Simulation summary

At the r2SCAN meta-GGA level, cubic lutetium stannate in Fd-3m, No. 227 (temperature: 300, grain: 20) shows a lattice thermal conductivity along c at 300 K by the Boltzmann equation in r2SCAN of 2.30 W/(m K).